Simulation summary

Crystal; Space group; Case; Method; Result; measured
NaYIn2Br6 (sodium yttrium indium bromide); R3; -; mTASK; calculated min. direct gap 5.217 eV; -
MgCd2HgSe4 (magnesium cadmium mercury selenide); Amm2; -; DFT (r2SCAN); calculated min. direct gap 0.792 eV; -
KRbRuS2Cl4; I-4m2; -; B3LYP; calculated min. direct gap 1.812 eV; -
Cu2S (copper sulfide); Pn-3m; -; optB88-vdW; calculated min. direct gap 1.717 eV; Cu2S (γ (chalcocite), P21/c): smallest direct gap = 1.83 eV (film, 300 K, transmission and reflection)
AgBS2; I-42d; -3% biaxial strain in the (001) plane, other dimensions held; DFT (LDA); calculated min. direct gap 1.903 eV; -
In2SSe2; Imm2; -; DFT (r2SCAN); calculated min. direct gap 1.243 eV; -
ZnPbP2 (zinc lead phosphide); I-42d; (001) biaxial strain, ε∥ = +3%, ε⊥ = 0; hybrid DFT (HSE06); "calculated min. direct gap 0.265 eV; strain energy 18.81 meV atom⁻¹; mean biaxial stress (tension positive) 4.056 GPa"; -
Ac2YTl3Te6 (actinium yttrium thallium telluride); C2/m; +1% equibiaxial strain in (010); TM; calculated min. direct gap 1.667 eV; -
MgCdHgS3 (magnesium cadmium mercury sulfide); Cm; -; DFT (r2SCAN); calculated min. direct gap 1.534 eV; -
Al4P2AsSb; P-42m; -; M08-HX; calculated min. direct gap 3.122 eV; -
Sr2AuO2Br; R-3m; using the Ba2AuO2Br cell parameters; BEEF-vdW; calculated min. direct gap 2.782 eV; -
Na2HfSeO6; R-3; on the lattice of Na2HfTeO6; HISS+SOC; calculated min. direct gap 4.459 eV; -